Calculated properties

We ran r²SCAN on YScNi2Sb2 (Pm) and found that its number of electrons in occupied 4d states per Y atom is 2.3, its centre of gravity of the occupied Y 4d states with respect to the top of the valence band is -2.74 eV, its number of electrons in occupied 3d states per Sc atom is 1.9, its centre of gravity of the occupied Sc 3d states with respect to the top of the valence band is -2.23 eV, its number of electrons in occupied 3d states per Ni atom is 8.9 and its centre of gravity of the occupied Ni 3d states with respect to the top of the valence band is -1.98 eV. When La2Pd4Zn3In (P-4m2) is calculated with r²SCAN, the number of electrons in occupied 5d states per La atom is 2.1, the mean energy of the filled lanthanum 5d states measured from the Fermi level is -2.46 eV, the number of electrons in occupied 4f states per La atom is 0.2, the mean energy of the filled lanthanum 4f states measured from the Fermi level is -1.90 eV, the number of electrons in occupied 4d states per Pd atom is 9.4 and the mean energy of the filled palladium 4d states measured from the Fermi level is -3.25 eV. We ran r²SCAN on RhPtIn (#194) and found that its number of electrons in occupied 5p states per In atom is 2.0 and its mean energy of the filled indium 5p states measured from the Fermi level is -4.06 eV. We ran r²SCAN on CsSnSbF6 (#143) and found that its number of electrons in occupied 5s states per Sb atom is 1.6, its centre of gravity of the occupied Sb 5s states with respect to the top of the valence band is -5.74 eV, its number of electrons in occupied 5p states per Sb atom is 1.2, its centre of gravity of the occupied Sb 5p states with respect to the top of the valence band is -4.18 eV, its number of electrons in occupied 2p states per F atom is 5.6 and its centre of gravity of the occupied F 2p states with respect to the top of the valence band is -3.69 eV. When LaAgSbO (#129) is calculated with r²SCAN, the number of electrons in occupied 5s states per Sb atom is 1.7, the mean energy of the filled antimony 5s states measured from the Fermi level is -9.13 eV, the number of electrons in occupied 5p states per Sb atom is 3.9, the mean energy of the filled antimony 5p states measured from the Fermi level is -2.06 eV, the number of electrons in occupied 2p states per O atom is 4.7 and the mean energy of the filled oxygen 2p states measured from the Fermi level is -3.97 eV. We ran r²SCAN+rVV10 on C10H16I2N2O2 (#14) and found that its number of electrons in occupied 2p states per N atom is 3.9, its centre of gravity of the occupied N 2p states with respect to the top of the valence band is -8.34 eV, its number of electrons in occupied 5p states per I atom is 5.7 and its centre of gravity of the occupied I 5p states with respect to the top of the valence band is -0.55 eV. We ran r²SCAN on VIr (#65) and found that its number of electrons in occupied 3d states per V atom is 3.9, its mean energy of the filled vanadium 3d states measured from the Fermi level is -2.40 eV, its number of electrons in occupied 5d states per Ir atom is 7.9 and its mean energy of the filled iridium 5d states measured from the Fermi level is -3.74 eV. We ran r²SCAN+U on Na2CdUCl8 (P2/m) and found that its number of electrons in occupied 4d states per Cd atom is 10, its centre of gravity of the occupied Cd 4d states with respect to the top of the valence band is -7.34 eV, its number of electrons in occupied 6d states per U atom is 2.1, its number of electrons in occupied 5f states per U atom is 2.7, its centre of gravity of the occupied U 5f states with respect to the top of the valence band is -0.76 eV and its number of electrons in occupied 3p states per Cl atom is 5.5. We ran r²SCAN on Li5BiS4 (#71) and found that its number of electrons in occupied 6s states per Bi atom is 1.9, its centre of gravity of the occupied Bi 6s states with respect to the top of the valence band is -9.84 eV, its number of electrons in occupied 6p states per Bi atom is 2.2, its number of electrons in occupied 3p states per S atom is 5.1 and its centre of gravity of the occupied S 3p states with respect to the top of the valence band is -2.22 eV. We ran r²SCAN on Ni5Pt2GaSi2 (#127) and found that its number of electrons in occupied 3d states per Ni atom is 8.9, its mean energy of the filled nickel 3d states measured from the Fermi level is -2.14 eV, its number of electrons in occupied 5d states per Pt atom is 9.0, its mean energy of the filled platinum 5d states measured from the Fermi level is -4.16 eV, its number of electrons in occupied 4s states per Ga atom is 1.3 and its mean energy of the filled gallium 4s states measured from the Fermi level is -7.36 eV. We ran r²SCAN on In2CrS4 (#74) and found that its number of electrons in occupied 5s states per In atom is 1.0, its mean energy of the filled indium 5s states measured from the Fermi level is -7.61 eV, its number of electrons in occupied 5p states per In atom is 1.5, its number of electrons in occupied 3d states per Cr atom is 4.7, its mean energy of the filled chromium 3d states measured from the Fermi level is -2.46 eV and its number of electrons in occupied 3p states per S atom is 4.7. When Pa2OF8 (C2/m) is calculated with r²SCAN, the number of electrons in occupied 6d states per Pa atom is 1.3, the centre of gravity of the occupied Pa 6d states with respect to the top of the valence band is -3.28 eV, the number of electrons in occupied 5f states per Pa atom is 1.3, the centre of gravity of the occupied Pa 5f states with respect to the top of the valence band is -1.90 eV, the number of electrons in occupied 2p states per O atom is 4.4 and the centre of gravity of the occupied O 2p states with respect to the top of the valence band is -0.92 eV. When Hf2MoGa5 (#139) is calculated with r²SCAN, the number of electrons in occupied 4p states per Ga atom is 2.1 and the mean energy of the filled gallium 4p states measured from the Fermi level is -4.02 eV. When Sc2Zr4In3 (#12) is calculated with r²SCAN, the number of electrons in occupied 5p states per In atom is 2.5 and the mean energy of the filled indium 5p states measured from the Fermi level is -2.17 eV. When HfCr2 (Cmcm) is calculated with r²SCAN, the number of electrons in occupied 5d states per Hf atom is 3.1, the mean energy of the filled hafnium 5d states measured from the Fermi level is -1.75 eV, the number of electrons in occupied 3d states per Cr atom is 5.1 and the mean energy of the filled chromium 3d states measured from the Fermi level is -1.84 eV. We ran r²SCAN+rVV10 on Ag2HgBr3Cl (Cm) and found that its number of electrons in occupied 3p states per Cl atom is 5.6 and its centre of gravity of the occupied Cl 3p states with respect to the top of the valence band is -2.84 eV.